Calculated properties

A neutral tin vacancy (V_Sn) in KInSn in F4̄3m (24-site supercell, all Δμ = 0 relative to the elemental phases) was studied in PET-OMat-S (machine-learned potential), where its defect formation enthalpy ΔH_f equals -0.53 eV.

Within PET-OMat-S (machine-learned potential), a neutral iridium vacancy (V_Ir) in IrCoSi₂ in P2₁ (32-site supercell, all Δμ = 0 relative to the elemental phases) is found to have a defect formation enthalpy ΔH_f of 1.16 eV.

Within rev-vdW-DF2, a neutral sulfur-on-molybdenum antisite defect (S_Mo) (next to 6 Se) in MoSeS (molybdenum sulfide selenide) in P3̄m1 (36-site supercell, all Δμ = 0 relative to the elemental phases) is found to have a defect formation enthalpy ΔH_f of 5.36 eV.

A neutral single vacancy (V_C) (site 2 of 2) in 2H graphite (carbon) (48-site supercell, all Δμ = 0 relative to the elemental phases) was studied in r2SCAN+rVV10 (remark: doubtful), where its defect formation enthalpy ΔH_f equals 8.28 eV.

Within optB88-vdW, a neutral S vacancy (site 7 of 7) in NbW3S7Se in P3m1 (36-atom cell, from the pure elements) (remark: doubtful: it includes the strain energy of another functional's geometry) is found to have a defect formation enthalpy ΔH_f of 3.12 eV.

A neutral S vacancy (site 1 of 3) in Hf2SnS6 in P-3m1 (36-atom cell, from the pure elements) was studied in LDA (remark: doubtful: it includes the strain energy of another functional's geometry), where its defect formation enthalpy ΔH_f equals 4.29 eV.

Within PET-OMAD-S (machine-learned potential), a neutral Zr vacancy (site 1 of 2) in Zr4TiC5 in C2/m (30-atom cell, from the pure elements) is found to have a defect formation enthalpy ΔH_f of 9.37 eV.

Within LDA, a neutral yttrium interstitial (Yᵢ) in LaY₃N₄ in Cmmm (32-site supercell, all Δμ = 0 relative to the elemental phases) (remark: doubtful: it includes the strain energy of another functional's geometry) is found to have a defect formation enthalpy ΔH_f of 3.83 eV.

A neutral In vacancy (site 2 of 5) in Pt3In5Al in P3m1 (36-atom cell, from the pure elements) was studied in PET-MAD-S 1.6 (machine-learned potential), where its defect formation enthalpy ΔH_f equals 1.69 eV.

A neutral oxygen vacancy (V_O) (next to 3 Ga and 1 Sc) in ordered ScIn₀.₅Ga₀.₅O₃ in P3̄m1 (30-site supercell, all Δμ = 0 relative to the elemental phases) was studied in PBE (remark: doubtful: it includes the strain energy of another functional's geometry), where its defect formation enthalpy ΔH_f equals 4.00 eV.

Within PBEsol, a neutral nickel vacancy (V_Ni) in B2 nickel monoaluminide (32-atom simulation cell, Al-rich chemical potentials) is found to have a defect formation enthalpy ΔH_f of -0.14 eV.

Within LDA, a neutral lithium-on-magnesium antisite defect (Li_Mg) in orthorhombic lithium magnesium nitride (24-site supercell, all Δμ = 0 relative to the elemental phases) (remark: doubtful: it includes the strain energy of another functional's geometry) is found to have a defect formation enthalpy ΔH_f of 1.96 eV.